First-principles data

## Zn substitution for Ni at the (011) TB in MnP-type NiSi, one segregated atom for every 0.66 nm² of boundary
r²SCAN results
remark: not checked against measurements
Rice-Wang change in work of separation per solute atom, solute left in its as-cleaved position (negative if embrittling): -0.49 eV
areal change in separation energy caused by the solute, with no solute rearrangement to other sites on the fracture surface: -0.12 J m⁻²
free surface segregation energy E_seg (bulk NiSi substitutional reference, solute not moved from its as-cleaved site, exothermic negative): -1.08 eV

## Cr at the coincidence interface of Cu(111) with Si-terminated 3C-SiC(111), one solute atom per 0.72 nm², matched at 13:9 surface cells, rotated by 13.9°, SiC strained by -1.4% and -1.4%
GGA-PBEsol results
remark: the same calculation in r2SCAN missed its lab check; an idealized interface, with no sites tried inside the SiC; the conductor would break within itself first; includes a transfer of charge that parted faces wouldn't have
solute-induced change in the work of separation per solute atom in the Rice-Wang model, solute on the SiC side after fracture (negative = embrittling): 0.03 eV

## Mg at the Rh(111)/TiN(111) coincidence interface with N-terminated TiN, one solute atom per 1.00 nm², with TiN strained -0.4% and -0.4% to fit a 16:13 surface-cell match at 13.9° rotation
RPBE results
remark: the same calculation in r2SCAN missed its lab check; an idealized interface, with no sites tried inside the TiN
effect of solute on work of separation, per solute atom, Rice-Wang (positive = cohesion-enhancing, negative = embrittling), Rh-side fracture surface carrying the solute: 0.41 eV

## C solute at the Mo(110)∥BLG coincidence-lattice interface, 1.12 nm² per solute atom, 16:22 coincidence of surface unit cells, 6.2° in-plane rotation, strain in graphene of -0.1% and -2.6%
rev-vdW-DF2 results
remark: the same calculation in r2SCAN missed its lab check; an idealized interface, with no sites tried inside the graphene
effect of solute on work of separation, per solute atom, Rice-Wang (positive = cohesion-enhancing, negative = embrittling), Mo-side fracture surface carrying the solute: 0.23 eV